Calculated properties

1. FeCo2 (Fmmm): r²SCAN maximum on-site magnetic moment 2.86 μ_B, μ_0M_s 2.27 T, absolute value of the spin polarization at E_F 66 %, energy of the lowest non-ferromagnetic order relative to the ferromagnetic state 104 meV per magnetic atom
2. Sr₃BN₃ (P4/mmm): r²SCAN ΔH_f -1.11 eV/atom
3. Eu₃Ni₇B₂(0001) (R3̄m): r²SCAN (remark: on (0001), next to Eu and Ni) CH₄ dissociated-state energy with the fragments next to each other (r2SCAN meta-GGA) -0.82 eV
4. Sr₂ZnSi (P2₁/m): r²SCAN ΔH_f -0.39 eV/atom